Computed values

Formula & Functional & Remark & Result \\
\hline
a-(Al2O3)0.254(HfO2)0.507(Ta2O5)0.239 & r2SCAN meta-GGA & a learned potential made the glass & static dielectric constant 14.1 \\
amorphous B80Si15C5 at 1.911 g/cm³ & r²SCAN+rVV10 & a learned potential made the glass & Young's modulus 158 GPa; mean coordination 5.26; mean bond length 1.857 Å; formation energy 0.369 eV/atom; pressure -5.5 GPa \\
a-Si0.59Sr0.33Ca0.08O0.65N0.63 & r²SCAN with HSE06's shift & a learned potential made the glass & calculated Tauc gap 4.56 eV; refractive index at 633 nm 1.831 \\
a-(Ta2O5)0.702(SiO2)0.158(Al2O3)0.053(HfO2)0.088 & r2SCAN meta-GGA & a learned potential made the glass & static dielectric constant 16.2 \\
a-Si0.64Al0.36O0.97N0.57 & r2SCAN meta-GGA & a learned potential made the glass & calculated gap with tail states 3.59 eV \\
a-Hf0.48Zr0.41Sc0.11O1.54N0.27 & r²SCAN with HSE06's shift & a learned potential made the glass & calculated Tauc gap 3.80 eV; refractive index at 633 nm 2.264 \\
a-(HfO2)0.802(Al2O3)0.198 & r²SCAN with HSE06's shift & a learned potential made the glass & calculated Tauc gap 5.68 eV; refractive index at 633 nm 1.980 \\
a-Ge17Se30S53 (at.%) & r²SCAN with HSE06's shift & a learned potential made the glass; this method failed a lab check: Tauc gap, between like materials & calculated Tauc gap 2.01 eV \\
a-Al0.51Si0.49O1.16N0.39 & r2SCAN meta-GGA & a learned potential made the glass & formation energy -2.481 eV/atom \\
a-Ge19Sb36Te45 (at.%) & r²SCAN+rVV10 & a learned potential made the glass & density 5.773 g/cm³; Young's modulus 24.6 GPa; mean coordination 2.85; mean bond length 2.811 Å; formation energy 0.0542 eV/atom \\
a-(B2O3)0.336(K2O)0.23(SiO2)0.361(Al2O3)0.074 & r2SCAN meta-GGA & a learned potential made the glass & static dielectric constant 5.17 \\
a-As30Sb38Se32 (at.%) & r²SCAN with HSE06's shift & a learned potential made the glass; this method failed a lab check: Tauc gap, between like materials & calculated Tauc gap 0.670 eV \\
a-Si21C42N27O10 (at.%, 3.035 g/cc) & r²SCAN+rVV10 & a learned potential made the glass & Young's modulus 291 GPa; mean coordination 3.21; mean bond length 1.584 Å; formation energy -0.487 eV/atom; pressure 8.8 GPa \\
a-As11Te59Se30 (at.%) & r²SCAN+rVV10 & a learned potential made the glass & density 5.240 g/cm³; Young's modulus 17.5 GPa; mean coordination 2.24; mean bond length 2.654 Å; formation energy 0.0835 eV/atom \\
a-Sb40Se23S37 (at.%) & r²SCAN+rVV10 & a learned potential made the glass & density 4.501 g/cm³; Young's modulus 18.5 GPa; mean coordination 2.48; mean bond length 2.552 Å; formation energy -0.210 eV/atom \\
a-Ge19Si22As29Se30 (at.%) & r²SCAN with HSE06's shift & a learned potential made the glass & refractive index at 1550 nm 3.505 \\